Simulation summary

compound  system  theory  remark  VBM depth below vacuum [eV]
MoSe₂  free-standing 2D crystal, both in-plane lattice constants changed by +0.5%  GGA-PBEsol  -  5.38
PtPbSe₄  free-standing 2D crystal  BLYP  -  5.13
Zn₂PCl  free-standing 2D crystal  GGA-PBE  doubtful  4.15
GeSb₂Se₂Te₂  free-standing 2D crystal, both in-plane lattice constants changed by +1.2%  HSEsol  doubtful  4.72
PtSn₂S₄Se₂  free-standing 2D crystal, both in-plane lattice constants changed by -0.8%  HSE06@PBE  -  6.72
PtSn₂S₅Se  free-standing 2D crystal  GGA-PBE  doubtful  6.66
Mo2S3Se  sheet  MS2  doubtful  5.44
PtS₂  free-standing 2D crystal, fixed PtSe₂ cell  HSEsol  -  6.83
ordered InTa₀.₅Nb₀.₅P₂Cl₂  free-standing 2D crystal  HSE06@PBE  doubtful  6.31
As₂Te₃  free-standing 2D crystal, +0.75% uniaxial strain along the shortest lattice vector  HSE  -  5.02
GeSb2SeTe3  sheet, -0.5% uniaxial strain along a shortest lattice vector  GGA-PBEsol  doubtful: the k-points may have missed a band edge, or a crossing of bands  4.97
ordered Sn₀.₅Si₀.₅F₄  free-standing 2D crystal  r²SCAN  -  11.20